Calculations on P substituting for S (next to 4 Cd and 2 Mg) in MgCdS2 [Pmmn] (1 in 16) with r²SCAN yield an a of 3.788 Å, a unit cell dimension b of 5.322 Å, a lattice parameter c of 7.577 Å, an average distance from the dopant site to its 6 nearest neighbors of 2.670 Å and a change in cell volume per atom of 0.290 %.
With GGA-PBEsol, we obtain for a (110)-oriented film of ordered SrMg0.5Zn0.5 (around 14 Å in thickness, indices relative to the ordered structure's axes) an a of 5.480 Å, a unit cell dimension b of 8.377 Å, an average nearest-neighbor distance ⟨d_NN⟩ of 3.306 Å and a distance between the outermost atomic planes of 11.10 Å.
With GGA-PBEsol, we obtain for MoRu2Co [Pmm2] an a of 3.734 Å, a unit cell dimension b of 3.738 Å, a lattice parameter c of 7.429 Å, a crystallographic density D_x of 11.43 g/cm^3, an average nearest-neighbor distance ⟨d_NN⟩ of 2.599 Å and an average distance from Ru to its 12 nearest neighbors of 2.648 Å.
With r²SCAN, we obtain for pyrochlore indium digermanate an a of 9.738 Å.
Calculations on BiSO3F [P21/m] with GGA-PBEsol yield an a of 4.554 Å, a unit cell dimension b of 7.099 Å, a lattice parameter c of 6.503 Å, a crystallographic density D_x of 4.892 g/cm^3, an average nearest-neighbor distance ⟨d_NN⟩ of 1.768 Å and a β (conventional cell) of 95.85 degrees.
With r²SCAN, we obtain for Nb_Ti in Mg2TiIr5B2 [P4/mbm] (sublattice concentration 1/4) an a of 9.488 Å, a lattice parameter c of 2.951 Å, an average distance from the dopant site to its 8 nearest neighbors of 2.638 Å and a change in cell volume per atom of 0.778 %.
With r2SCAN+D3(BJ), we obtain for HfSeTe [Cm] an a of 33.45 Å, a unit cell dimension b of 3.865 Å, a lattice parameter c of 6.568 Å, a crystallographic density D_x of 7.531 g/cm^3, an average nearest-neighbor distance ⟨d_NN⟩ of 2.731 Å and a β (conventional cell) of 90.51 degrees.
Calculations on In5S7 [C2/m] with r²SCAN yield an a of 12.73 Å, a unit cell dimension b of 3.793 Å and a lattice parameter c of 11.47 Å.
With r²SCAN, we obtain for Ta_Sc in ScTe (scandium monotelluride) [P63/mmc] (sublattice concentration 1/16) an a of 4.099 Å, a lattice parameter c of 13.83 Å, an average distance from the dopant site to its 6 nearest neighbors of 2.943 Å and a change in cell volume per atom of -0.969 %.
With r²SCAN, we obtain for Pt_Nb in Nb3S4 [P63/m] (sublattice concentration 1/12) an a of 9.755 Å, a lattice parameter c of 3.405 Å, an average distance from the dopant site to its 8 nearest neighbors of 2.698 Å and a change in cell volume per atom of 1.872 %.
Calculations on Ti_V in CaV2O4 [Cmcm] (sublattice concentration 1/12) with r²SCAN yield an a of 3.055 Å, a unit cell dimension b of 9.635 Å, a lattice parameter c of 9.953 Å, an average distance from the dopant site to its 6 nearest neighbors of 2.000 Å and a change in cell volume per atom of -0.705 %.
With r²SCAN, we obtain for Cd substituting for Sc in MgScNiCu [F-43m] (1 in 8) an a of 6.252 Å, an average distance from the dopant site to its 8 nearest neighbors of 2.708 Å and a change in cell volume per atom of -0.334 %.